Calculations on the (110) surface of CrCoB in Fmmm (5.3 Å film) with r²SCAN (remark: doubtful) yield a calculated E$_{gap}$ of 0.0 eV.
With vdW-DF-C09, we obtain for CaSrSO in No. 109 a calculated E$_{gap}$ of 2.5 eV.
With r²SCAN, we obtain for Pb$_3$InRu$_2$ in No. 69 a calculated E$_{gap}$ of 0.0 eV.
With HSE06, we obtain for ordered Mg$_{0.5}$Hg$_{4.5}$BeS$_3$Te$_3$ in No. 8 (remark: doubtful: the k-mesh, or the interpolation on it, may be too coarse) a calculated E$_{gap}$ of 0.2 eV.
Calculations on a (0 1 0) slab of Zn$_2$MgRb$_2$Se$_4$ in No. 12 (film 4.0 angstroms in thickness) with HSE06 yield a calculated E$_{gap}$ of 3.0 eV.
Calculations on the (101) surface of YbPb in P4/mmm (11.0 Å film) with r²SCAN yield a calculated E$_{gap}$ of 0.0 eV.
With HSE06, we obtain for the (110) surface of TiAuAl in F-43m (12.8 Å film) a calculated E$_{gap}$ of 0.2 eV.
Calculations on Pd$_2$Fe$_5$Cr in No. 139 with PBEsol+DMFT yield a calculated E$_{gap}$ of 0.0 eV.
Calculations on RhIr$_3$Sr$_2$ in No. 166 with OFR2 yield a calculated E$_{gap}$ of 0.0 eV.
Calculations on the (110) surface of TaMn2Ge in Fm-3m (10.4 Å film) with r2SCAN+rVV10 yield a calculated E$_{gap}$ of 0.0 eV.
Calculations on a (0 1 0) slab of Ni$_2$MgAs in No. 63 (film 4.8 angstroms in thickness) with mTASK yield a calculated E$_{gap}$ of 0.0 eV.
Calculations on a (0 1 0) slab of ZnHgBeTe$_3$ in No. 44 (film 4.3 angstroms in thickness) with HSE06 yield a calculated E$_{gap}$ of 2.3 eV.